AgBC₄N₄ [P4̄3m], uniaxial strain ε = +1.6% along [001] by MACE-MPA-0 (machine-learned potential) -> energy relative to the unstrained cell 0.120 meV/atom, uniaxial stress, positive in tension 0.109 GPa
Bi₄CuPd₃Sr₂ [P4̄m2], uniaxial strain ε = -1.6% along [100] by hybrid DFT (HSE06) -> volume 25.3 Å³ per atom
UReB3 [P63/mmc], +2.4% uniaxial strain along [11-20], other dimensions held by DFT-PBEsol -> lowest optical phonon at the zone centre (negative if imaginary) 121.0 cm⁻¹
CoPtBr6 [C2/m], spins alternating (010) planes by DFT (r2SCAN) (remark: doubtful: it includes the strain energy of another functional's geometry) -> energy relative to the ferromagnetic start -2.77 meV per Co atom
Co₃MoW₂ [Pmm2] by AM05 -> density of states within about 0.2 eV of the Fermi level 1.167 states/eV per atom
double perovskite NbAlSr₂O₆, under uniaxial strain of +3.6% in the [111] direction, other dimensions fixed by DFT-PBEsol (remark: doubtful: the result may have an error that comes from the set-up or the analysis) -> hole mass (harmonic mean over directions) 1.186 m_e
ordered Ba₀.₅Sr₀.₅Zr₀.₅Ti₀.₅O₃ [F4̄3m], uniaxial strain ε = +4.5% along [001] by DFT (r2SCAN) -> density 5.547 g/cm³, mean distance to the nearest neighbour 2.168 Å, shortest distance from Sr to its first shell of neighbours 2.847 Å, longest distance from Sr to its first shell of neighbours 2.927 Å, mean transverse strain -0.944 %
Cd₃Zn₃Se₅Te [C2/m] by PET-MAD-S 1.6 (machine-learned potential) -> energy of formation -0.53 eV per atom
Al₄RuNi₂ [R3m] by r2SCAN+rVV10 -> density of states within about 0.2 eV of the Fermi level 0.649 states/eV per atom
HfSc₂Mg₂ [I4/mmm] by revTPSS -> density of states within about 0.2 eV of the Fermi level 0.844 states/eV per atom
ordered W₀.₅Mo₀.₅Te₂ [Amm2] by TM (remark: doubtful) -> hole mass (harmonic mean over directions) 1.569 m_e
ordered GaP₀.₅As₀.₅ [P3̄m1] by DFT-PBEsol -> density of states within about 0.4 eV of the Fermi level 0.386 states/eV per atom